{"compound": "third intermediate in the aqueous cleavage of the Si-O bond of SiF3-OSiH3 (a cluster model of SiO2) by F⁻", "system": "3 further explicit waters, etchant at 1 mol/L, associative path; at this point: adduct", "method": "B3LYP-D4/C-PCM", "Si–O distance to the leaving group [Å]": 1.965}
{"compound": "first transition state in the aqueous cleavage of the P-O bond of PO(OH)2-OSi(OH)3 (a cluster model of phosphosilicate glass) by acid hydrolysis with H3O⁺", "system": "3 further explicit waters, etchant at 1 mol/L, associative path; at this point: P-O forms and H transfer", "method": "ωB97M-V/SMD//B3LYP-D4", "Wiberg bond index of the P–O bond to the leaving group": 0.79, "IAO atomic charge at the P centre [e]": 2.25, "intrinsic atomic orbital (IAO) charge of the departing oxygen [e]": -0.96, "P-O Wiberg bond order (forming bond)": 0.45}
{"compound": "clean Ru(0001)", "system": "reaction [C5H14NSi]* + AlCl3 → Cl* + [C5H14NSi]AlCl2* at a full inhibitor layer of (dimethylamino)trimethylsilane (bound by SiMe3(NMe2) → SiC5H14N* + ½ H2; 1.9 per nm²), 1.57 nm² periodic slab, gas held at 10 Pa", "method": "transition-state theory on rev-vdW-DF2//r²SCAN+rVV10", "remark": "not checked against measurements; from a constrained structure, not a true saddle; other bonds change too; with estimated vibrations", "log10 of net reaction events per site per second at 150 °C, disregarding competing reactions": -8.8, "log10 of net reaction events per site per second at 250 °C, disregarding competing reactions": -5.5, "log10 of net reaction events per site per second at 350 °C, disregarding competing reactions": -4.5}
{"compound": "ZnO", "system": "Mn at an interstitial site (Mn(i))", "method": "hybrid DFT (HSE06)", "remark": "this charge state isn't settled", "closest manganese–oxygen distance, charge state +3 [Å]": 1.91, "closest manganese–oxygen distance, charge state +2 [Å]": 1.95}
{"compound": "In-Ga-Zn oxide (amorphous, 2:2:1 metal atomic ratio)", "system": "O atom (bonded to 3 Ga at 1.84 to 2.07 Å), non-defective cell, melt-quench realization 7", "method": "HSE06 on r²SCAN geometries", "remark": "such values missed their lab check; a learned potential made the glass", "C_Q(¹⁷O) [MHz]": 3.39}
{"compound": "4H-SiC (P63mc) with Sb on 1.56% of the C sites (7.6×10²⁰ cm⁻³)", "system": "periodic array of neutral dopants, site beside 4 Si (hexagonal), at the undoped r2SCAN lattice, site symmetry 3m, no spin-orbit coupling", "method": "LAK on r²SCAN geometries", "remark": "the same calculation in HSE06 missed its lab check; another form is close in energy, and other methods may prefer it", "optical effective mass along the c axis (undoped host, rigid bands, same electron concentration) [m0]": 0.566, "rigid-band optical mass m*_opt perpendicular to c of the undoped crystal at matched electron density [m0]": 0.388}
{"compound": "clean Ta(110)", "system": "O atom (in C2H3O; bonded to C, and to 3 Ta of the surface) of reacted acetic acid (split into C2H3O (on Ta) and OH (on Ta)), areal coverage of 0.81 per square nanometer", "method": "r²SCAN ΔSCF on r²SCAN+rVV10 geometries", "remark": "other products may be lower", "binding energy E_b of the oxygen 1s level with respect to the Fermi energy after calibration to one experimental line [eV]": 532.05}
{"compound": "bilayer of H-WSTe (S-W-Te from the bottom) on MoSe2 sliding from AbA BcB to AbA CaC stacking", "system": "stacking sequence read from the bottom up, capital letters denote anions, lattice-matched by strain", "method": "rev-vdW-DF2", "remark": "not checked against measurements", "a-axis lattice constant [Å]": 3.320, "change in the vacuum-to-vacuum electric potential difference, top minus bottom [mV]": 146.6, "switchable 2D polarization (half the absolute change in out-of-plane dipole moment per unit area) [pC/m]": 0.649}
{"compound": "hydroxylated α-Al2O3(0001) termination with 15.3 μ-OH/nm²", "system": "N atom (in C3H8HfN; bonded to 2 C and Hf) of the adsorbed product of the step O-H* + (O)2Hf(NEtMe)2* → (O)3Hf(NEtMe)* + HNEtMe (earlier: Hf(NEtMe)4 binds at O-H and loses NEtMe as HNEtMe, then the grafted group loses NEtMe as HNEtMe to another O-H), areal coverage of 0.73 per square nanometer", "method": "r²SCAN+rVV10", "remark": "the product may have lower forms", "N-C bond distance [Å]": 1.45, "N-Hf bond distance [Å]": 2.06, "height above the topmost non-hydrogen atom of the adsorbate-free surface [Å]": 2.9}
{"compound": "CH2OH on Al/Ni-terminated NiAl(110)", "method": "optB88-vdW//rev-vdW-DF2", "remark": "the same calculation in rev-vdW-DF2 missed its lab check", "E_f [CH4(g)/H2O(g)/H2(g) reference] [eV]": 1.26}
{"compound": "gaseous Pt(CO)2(NH3)", "system": "name: amminedicarbonylplatinum", "method": "ωB97X-D3(BJ)", "r(Pt-C) (center to ligand) [Å]": 1.893, "Pt-N internuclear distance [Å]": 2.325, "C–Pt–C valence angle [degrees]": 129, "smallest ∠(C–Pt–N) [degrees]": 114, "largest carbon–platinum–nitrogen bond angle [degrees]": 116}
{"compound": "the reactant complex of the gas-phase oxidative addition Ru(CH2CHCHCH2)(CO)2 + NH3 → RuH(CH2CHCHCH2)(NH2)(CO)2", "system": "singlet", "method": "ωB97X-D3(BJ)", "entropy relative to the separated reactants at 298 K and 1 bar [J/(mol K)]": -146.9, "total Hirshfeld charge of the reactant 1 fragment [e]": -0.22}
{"compound": "P21/c-HfO2", "system": "lattice-matched to the polar phase's (101) plane under +2% biaxial strain, in its own preferred orientation by energy", "method": "r²SCAN+rVV10", "average Bader charge per Hf atom [e]": 2.72, "average Bader charge per O atom [e]": -1.36}
{"compound": "TiN(111)/o-Hf0.5Zr0.5O2/TiN(111) capacitor", "system": "model's 3 Ti atoms bonded to three N and three O in the electrode in a stack", "method": "PBEsol on r²SCAN geometries", "remark": "atoms' shifts narrowly missed their lab check; one small model of the interface; the stack's own moments are left out", "average Ti 2p core-level shift in the initial-state approximation, relative to the mean binding energy inside the electrode [eV]": 0.02, "minimum initial-state Ti 2p core-level shift relative to the mean line inside the electrode [eV]": 0.01, "maximum initial-state Ti 2p core-level shift relative to the mean line inside the electrode [eV]": 0.04}
{"compound": "gas-phase dissociative electron attachment e⁻ + TaEtCl2 → TaEtCl⁻ + Cl", "method": "B2GP-PLYP-D3(BJ)//ωB97X-D3(BJ)", "remark": "not checked against measurements; a ground state's spin is unsure", "thermochemical threshold at 0 K [eV]": 4.02}
{"compound": "otherwise H-passivated 4H-SiC(000-1) surface with bilayer-high steps", "system": "reaction B(CH3)3(g) → B(CH3)2* + CH3* (dissociative adsorption; B(CH3)2 goes to the C atom and CH3 to the Si atom) at an atom of a step's edge and the lower terrace's nearest (bare Si and bare C), 2.62 nm² supercell", "method": "r²SCAN+rVV10", "ZPE correction to the reaction energy, separated reactants → product [eV]": 0.05}